Simulation summary

We ran CCSD(T)//PBE0-D3(BJ) on the gas-phase reaction TaO(OiPr)3 → TaO(OH)(OiPr)2 + propene (remark: not checked against measurements) and found that its reaction enthalpy at 298 K is 71.7 kJ/mol.

When the silicon–hydrogen complex (Si_{Ga}–H_{i}) in beta-gallium oxide [No. 12] (charge 0, on the Ga site with 4 O at 1.84 to 1.87 Å, atom: O with 1 Si at 1.73 Å and 3 Ga at 2.06 to 2.26 Å, 1.7 Å from the defect) is calculated with r2SCAN meta-GGA, the Bader charge of O (ground state) is -1.47 e and the change in the Bader charge of O (from the perfect crystal) is -0.16 e.

When the aqueous conversion of [NbO(H3SiO4)(OH)2(H2O)2] (distorted octahedral, singlet, ligand bound by 1 O, protonated at O ×3) to [NbO(H3SiO4)(OH)2(H2O)] (trigonal bipyramidal, singlet, ligand bound by 1 O, protonated at O ×3) (balanced by liquid water; ligand, in any protonation state: silicate) is calculated with r2SCAN-D4/SMD//B3LYP-D4 with no outer waters (remark: not checked against measurements), the standard Gibbs energy change at 25 °C is 8.4 kJ/mol.

We ran r2SCAN meta-GGA on an O atom (bonded to 1 In and 2 Zn; 2.63 Å from the defect) at interstitial H (charge -1; as H on metal; nearest metals Ga at 1.7 Å, Zn at 1.8 Å, Zn at 2.1 Å, Zn at 3.3 Å and Ga at 3.7 Å) in amorphous InGaZnO4 of low density (5.53 g/cm³) (remark: not checked against measurements; a learned potential made the glass; usually not the lowest form at this charge; includes a lasting rearrangement of the glass; without the cell's charged background, about 0.2 eV higher per unit of positive charge; with the core hole its sign may differ) and found that its initial-state O 1s binding-energy shift (relative to its element's mean in the defect-free film) is -1.14 eV and its initial-state O 1s binding-energy shift (relative to the same atom without the defect) is -0.02 eV.

We ran rev-vdW-DF2 on CH3N(C)CH3 adsorbed on Al/Rh-terminated RhAl(110) (remark: this method missed its lab check) and found that its formation energy (against CH4(g), NH3(g) and H2(g)) is 2.77 eV.

We ran ωB97X-D3(BJ) on gaseous PtBr⁻ (singlet, anion of: platinum monobromide) and found that its Hirshfeld charge on the Pt atom is -0.53 e and its Hirshfeld charge on the Br atom is -0.47 e.

When a Zn atom (neighbours O at 1.96, 2.04, 2.12 and 2.19 Å; H at 1.70 Å; nearest metal Zn at 2.86 Å; 1.7 Å from the defect) at interstitial H (charge 0; as H on metal; nearest metals Zn at 1.7 Å, Zn at 1.7 Å, Zn at 2.6 Å, Zn at 3.3 Å and Ga at 3.4 Å) in In-Ga-Zn oxide (amorphous, 1:3:6 metal atomic ratio) is calculated with LAK on r2SCAN geometries (remark: a learned potential made the glass; the structure isn't a minimum in HSE06; the isotropic part lacks core polarization; this form is never the stable one in HSE06), the isotropic ⁶⁷Zn hyperfine coupling is 34.6 MHz, the principal ⁶⁷Zn hyperfine value (smallest in size) is 28.2 MHz, the principal ⁶⁷Zn hyperfine value (middle in size) is 32.4 MHz and the principal ⁶⁷Zn hyperfine value (largest in size) is 43.2 MHz.

When the gas-phase ion-pair formation e⁻ + NMe3 → NMe2⁺ + CH3⁻ + e⁻ (parent molecule: trimethylamine) is calculated with PBE0-D3(BJ)//ωB97X-D3(BJ) (remark: not checked against measurements; a ground state's spin is unsure; the ion is taken intact, though it has a lower isomer), the thermochemical threshold energy at 0 K is 11.92 eV.